First-principles data

Within DFT (PBEsol), Nb₃TiCN₃ (R3m) is found to have an elastic constant C33 of 496.8 GPa, an elastic constant C44 of 208.1 GPa, a ν_H of 0.260, a longitudinal sound speed in the polycrystalline material of 8.442 km/s, a polycrystalline transverse sound velocity of 4.811 km/s and a Θ_D (elastic) of 729.8 K.